Calculated properties

Within PBEsol at r2SCAN's lattice, N_{i}–Nb_{Hf} in monoclinic HfO2 [P2_1/c, monoclinic] (charge state +4, C1 symmetry) is found to have an average distance between the defect N atom and 3 neighboring O atoms of 1.419 Å.
V_{Ga}–N_{O} in β-Ga2O3 (defect charge +3, Ga site with CN = 4 and O site with CN = 3, C1 (pseudo-Cs) symmetry) was studied in PBEsol at r2SCAN's lattice (remark: the defect's name may not fit its relaxed structure), where its average distance between the defect N atom and 3 neighboring O atoms equals 1.338 Å.